formula & symmetry & case & method & remark & result \\
\hline
rhombohedral TiMgN$_2$ & R$\bar{3}$m & Sb-for-Ti substitution & a hydrogen-like model (on r2SCAN's band mass) & a hydrogen-like estimate & defect's donor level, below the conduction-band bottom 0.00 eV; defect's deepest level, from the nearer band edge 0.00 eV \\
rhombohedral BiSb$_3$Te$_6$ & R$\bar{3}$m & interstitial Ag atom & a hydrogen-like model (on r2SCAN+rVV10's band mass) & a hydrogen-like estimate & defect's donor level, below the conduction-band bottom 0.00 eV; defect's deepest level, from the nearer band edge 0.00 eV \\
orthorhombic AlZn$_2$O$_2$N & Cmc2$_1$ & Cu-for-Al substitution & r2SCAN, against HSE06's band edges & - & defect's donor level, below the conduction-band bottom 2.24 eV; defect's acceptor level, above the valence-band top 2.15 eV; defect's deepest level, from the nearer band edge 1.16 eV \\
cubic Ga$_5$Sc$_3$O$_{12}$ & Ia$\bar{3}$d & interstitial As atom & r2SCAN, against HSE06's band edges & - & defect's donor level, below the conduction-band bottom 1.93 eV; defect's acceptor level, above the valence-band top 3.52 eV; defect's deepest level, from the nearer band edge 2.22 eV \\
Ag2In2Se3S & C2 & interstitial Zn & a hydrogen-like model (on r2SCAN+rVV10's band mass) & a hydrogen-like estimate & defect's donor level, below the conduction-band bottom 0.01 eV; defect's deepest level, from the nearer band edge 0.05 eV \\
cubic ordered Mg$_{0.75}$Hg$_{0.25}$S & P$\bar{4}$3m & interstitial Li atom & r2SCAN, against HSE06's band edges & - & defect's donor level, below the conduction-band bottom 0.11 eV; defect's deepest level, from the nearer band edge 0.11 eV \\
triclinic ordered GeSe$_{0.25}$S$_{0.75}$ & P$\bar{1}$ & Pb-for-Se substitution & r2SCAN+rVV10, against HSE06's band edges & - & defect's donor level, below the conduction-band bottom 1.29 eV; defect's acceptor level, above the valence-band top 0.98 eV; defect's deepest level, from the nearer band edge 0.65 eV; peak of the defect's emission 0.75 eV; defect's classical barrier to capture 0.61 eV \\
monoclinic WO$_3$ (tungsten trioxide) & P2$_1$/c & interstitial H atom & a hydrogen-like model (on r2SCAN's band mass) & a hydrogen-like estimate & defect's donor level, below the conduction-band bottom 0.02 eV; defect's deepest level, from the nearer band edge 0.02 eV \\
tetragonal SnMg$_2$GeP$_4$ & I$\bar{4}$ & Al-for-Sn substitution & r2SCAN, against HSE06's band edges & - & defect's donor level, below the conduction-band bottom 2.14 eV; defect's acceptor level, above the valence-band top 0.13 eV; defect's deepest level, from the nearer band edge 0.13 eV \\
A-lanthanum oxide & - & interstitial Mn atom & r2SCAN, against HSE06's band edges & - & defect's donor level, below the conduction-band bottom 0.91 eV; defect's acceptor level, above the valence-band top 4.66 eV; defect's deepest level, from the nearer band edge 2.20 eV \\
trigonal HfSe$_2$ (hafnium diselenide) & P$\bar{3}$m1 & interstitial Se & r2SCAN+rVV10, against HSE06's band edges & - & defect's donor level, below the conduction-band bottom 1.14 eV; defect's deepest level, from the nearer band edge 0.02 eV \\
LiAlCl4 & P21/c & interstitial H & r2SCAN, against HSE06's band edges & - & defect's donor level, below the conduction-band bottom 3.53 eV; defect's deepest level, from the nearer band edge 3.53 eV; defect's acceptor level, above the valence-band top 3.55 eV; formation energy of interstitial H⁺ at the valence-band top -1.20 eV \\
rhombohedral As$_2$Te$_2$S & R$\bar{3}$m & interstitial N atom & r2SCAN+rVV10, against HSE06's band edges & relaxed again to a volume 8% larger than its try's & defect's donor level, below the conduction-band bottom 0.66 eV; defect's acceptor level, above the valence-band top 0.35 eV; defect's deepest level, from the nearer band edge 0.35 eV \\
BeTe & F-43m & Ge on Te's site & r2SCAN, against HSE06's band edges & - & defect's donor level, below the conduction-band bottom 2.35 eV \\
monoclinic SrSI & C2/m & Se-for-I substitution & r2SCAN+rVV10, against HSE06's band edges & - & defect's donor level, below the conduction-band bottom 2.77 eV; defect's acceptor level, above the valence-band top 0.99 eV; defect's deepest level, from the nearer band edge 0.99 eV \\
cubic La$_3$Ga$_5$O$_{12}$ (lanthanum gallium garnet) & Ia$\bar{3}$d & interstitial Ni atom & r2SCAN, against HSE06's band edges & - & defect's donor level, below the conduction-band bottom 1.65 eV; defect's deepest level, from the nearer band edge 2.25 eV \\
monoclinic BiScO$_3$ (bismuth scandate) & C2/c & interstitial C atom & r2SCAN, against HSE06's band edges & - & defect's donor level, below the conduction-band bottom 1.07 eV; defect's deepest level, from the nearer band edge 1.22 eV \\
Ga2SiS & I-42d & Cr on Ga's site & r2SCAN, against HSE06's band edges & - & defect's donor level, below the conduction-band bottom 1.82 eV; defect's acceptor level, above the valence-band top 1.24 eV; defect's deepest level, from the nearer band edge 0.87 eV \\
LuAlO3 & Pnma & interstitial Li & r2SCAN, against HSE06's band edges & - & defect's donor level, below the conduction-band bottom 1.12 eV; defect's deepest level, from the nearer band edge 1.12 eV \\
tetragonal HgAg$_2$SiTe$_4$ & I$\bar{4}$2m & Co-for-Ag substitution & r2SCAN+rVV10, against HSE06's band edges & - & defect's donor level, below the conduction-band bottom 0.22 eV; defect's deepest level, from the nearer band edge 0.22 eV; peak of the defect's emission 0.31 eV; defect's classical barrier to capture 0.15 eV \\
monoclinic Sn$_2$Zn$_2$SbP$_3$ & C2 & interstitial Na atom & r2SCAN+rVV10, against HSE06's band edges & - & defect's donor level, below the conduction-band bottom 0.03 eV; defect's deepest level, from the nearer band edge 0.03 eV \\
rhombohedral InCdPS & R3m & P-on-S antisite defect & r2SCAN+rVV10, against HSE06's band edges & - & defect's donor level, below the conduction-band bottom 1.47 eV; defect's acceptor level, above the valence-band top 0.11 eV; defect's deepest level, from the nearer band edge 0.11 eV \\
ferroelectric orthorhombic zirconia & - & interstitial Ni atom & r2SCAN, against HSE06's band edges & - & defect's donor level, below the conduction-band bottom 1.70 eV; defect's acceptor level, above the valence-band top 4.60 eV; defect's deepest level, from the nearer band edge 2.49 eV \\
pure-silica zeolite A (SiO$_2$) & - & P-for-Si substitution & r2SCAN, against HSE06's band edges & - & defect's donor level, below the conduction-band bottom 1.78 eV; defect's acceptor level, above the valence-band top 5.59 eV; defect's deepest level, from the nearer band edge 1.78 eV \\